First-principles data

compound, space group, system, theory, remark, result
RaO, Fm-3m, "(110) surface, 16.0 Å film", SCAN+rVV10, -, E_vac − E_VBM 2.65 eV
Al3GaS4F4, No. 156, -, rVV10, -, bulk modulus 36 GPa
Y7Pd2Se2, Imm2, "(010) surface, 15.2 Å film", DFT-HSE06, doubtful: it includes the strain energy of another functional's geometry, γ_surf 1.39 J/m^2
Fe3Co4NiB4, No. 38, "substitutional Cu on the Co site (Cu_Co) (next to 4 B, 2 Co and 9 Fe), 1 in 12", DFT-r2SCAN, -, D(E) averaged from about 0.4 eV below to about 0.4 eV above E_F 0.571 states/eV per atom; spin polarization near E_F -54.87 %; net μ_spin per cell 36.53 Bohr magnetons; maximum local spin moment 2.585 Bohr magnetons
PtPd6Au2(100) surface, No. 12, 8.3 Å film, DFT (LDA), doubtful: it includes the strain energy of another functional's geometry, γ_surf 2.19 J/m^2
orthorhombic ZnSiN2, Pna21, "As substituting for N (site 2 of 2), 1 in 16", PET-MAD-S 1.6 (machine-learned potential), -, substitution energy E_sub 4.10 eV
IrPt2Al3, No. 69, "substitutional Zn on the Al site (Zn_Al) (next to 4 Al, 2 Ir and 6 Pt), 1 in 12", DFT-PBEsol, -, D(E) averaged from about 0.4 eV below to about 0.4 eV above E_F 0.234 states/eV per atom
MgLuAlO4(11-20) surface, No. 160, 8.4 Å film, DFT-HSE06, -, electron affinity 1.58 eV